First-principles data

tetragonal Zn2GeO4 in I-42d, No. 122 / PBEsol / density ρ 5.254 g/cm3 / average nearest-neighbor distance 1.823 Å / lattice parameter a 7.137 Å / c-axis length 6.637 Å / mean distance d_avg of the 4 nearest atoms from the Ge site 1.769 Å; vs experimental value: Zn2GeO4 (R-3): density 4.823 g/cm³
zinc-blende BN, (001)-plane biaxial strain: -2% / PBE / density ρ 3.571 g/cm3 / average nearest-neighbor distance 1.554 Å / d_min(B–first shell) 1.554 Å / maximum first-shell B–neighbour separation r_max 1.554 Å / strain along the (001) plane normal 0.865 %; vs experimental value: unstrained BN (cubic, F-43m): density 3.48 g/cm³ (theoretical full density)
rhombohedral ordered ZrSi1.5Ge1.5C in R3m, No. 160 / PBE / density ρ 4.771 g/cm3 / average nearest-neighbor distance 2.205 Å / lattice parameter a 3.339 Å / c-axis length 55.00 Å / first-shell ⟨d⟩ at the Zr site 2.540 Å
Pb2SrInO6 in Fm-3m / PBEsol / density ρ 7.423 g/cm3 / average nearest-neighbor distance 2.265 Å / lattice parameter a 8.608 Å / mean distance d_avg of the 6 nearest atoms from the In site 2.042 Å
rhombohedral ordered K0.5Li0.5NbSe3 in R32, No. 155 / PBEsol / density ρ 4.963 g/cm3 / average nearest-neighbor distance 2.582 Å / lattice parameter a 6.934 Å / c-axis length 17.01 Å / mean distance d_avg of the 2 nearest atoms from the Se site 2.539 Å
tetragonal GeBi2S4 in I-4m2, No. 119 / PBEsol / density ρ 6.137 g/cm3 / average nearest-neighbor distance 2.716 Å / lattice parameter a 5.542 Å / c-axis length 10.90 Å / mean distance d_avg of the 6 nearest atoms from the Bi site 2.781 Å
rhombohedral NaVO2 in R-3m, No. 166 / PBEsol (remark: not the ground state) / density ρ 4.309 g/cm3 / average nearest-neighbor distance 2.107 Å / lattice parameter a 2.956 Å / c-axis length 16.18 Å / mean distance d_avg of the 6 nearest atoms from the V site 2.029 Å; vs experimental value: a = 3.01, c = 16.07 Å (α-NaFeO2 type, approximate, recalculated lattice parameters)
trigonal WV3Se7Te in P3m1, No. 156 / PBE+D3(BJ) / density ρ 7.046 g/cm3 / average nearest-neighbor distance 2.509 Å / lattice parameter a 3.314 Å / c-axis length 25.20 Å / mean distance d_avg of the 6 nearest atoms from the V site 2.512 Å
orthorhombic AlB7As8 in Imm2, No. 44 / PBE+D3(BJ) / density ρ 3.942 g/cm3 / average nearest-neighbor distance 1.983 Å / lattice parameter a 3.449 Å / length of lattice vector b 28.31 Å / c-axis length 6.057 Å / first-shell ⟨d⟩ at the As site 1.987 Å
FeTaSe4 in Cmmm / PBE (remark: not the ground state) / density ρ 7.134 g/cm3 / average nearest-neighbor distance 2.444 Å / lattice parameter a 8.341 Å / length of lattice vector b 8.646 Å / c-axis length 3.567 Å / mean distance d_avg of the 6 nearest atoms from the Fe site 2.415 Å
rhombohedral TaBGe2 in R3m, No. 160 / PBE / density ρ 8.594 g/cm3 / average nearest-neighbor distance 2.205 Å / lattice parameter a 3.075 Å / c-axis length 23.86 Å / mean distance d_avg of the 4 nearest atoms from the Ta site 2.739 Å
beta-LaSc3B4O12 in R32, No. 155 / PBEsol / density ρ 3.824 g/cm3 / average nearest-neighbor distance 1.536 Å / lattice parameter a 9.832 Å / c-axis length 7.921 Å / mean distance d_avg of the 6 nearest atoms from the Sc site 2.100 Å; vs experimental value: LaSc3B4O12 (phase not stated): density 3.8 g/cm³ (single crystal)